{"compound": "amorphous indium gallium zinc oxide with an atomic ratio of In:Ga:Zn = 1:1:4", "system": "O atom (bonded to 1 In, 2 Ga and 1 Zn at 1.91 to 2.28 Å), pristine structure from quench run 6", "method": "HSE06 on r²SCAN geometries", "remark": "such values missed their lab check; a learned potential made the glass", "quadrupole coupling C_Q of ¹⁷O [MHz]": 2.68}
{"compound": "S-substituted BP (F-43m, P-site dopant fraction 6.25%, dopant concentration 2.7×10²¹ cm⁻³)", "system": "regularly spaced neutral dopants, constrained to the pristine r2SCAN cell, no SO coupling", "method": "HSE06 on r²SCAN geometries", "remark": "this method missed its lab check", "optical effective mass (undoped host with as many electrons in rigid bands) [m_e]": 0.433, "unscreened plasma energy (undoped host with as many electrons in rigid bands) [eV]": 2.92}
{"compound": "the reaction SiBr2I2* → SiBr2I* + I* on Si/Ti-terminated C54-TiSi2(131) (axes a < b < c)", "method": "optB88-vdW//rev-vdW-DF2", "remark": "the same calculation in rev-vdW-DF2 missed its lab check; it probably has a faster way to split; a reactant or product has no intact minimum; further bonds break past the saddle", "energy of the transition state relative to the gas-phase reactant [eV]": -2.80}
{"compound": "the reaction SiH2I2* → SiH2I* + I* on Co/Si-terminated CoSi2(110)", "method": "r²SCAN+rVV10//rev-vdW-DF2", "remark": "not checked against measurements", "reaction energy (each species adsorbed separately) [eV]": -1.37}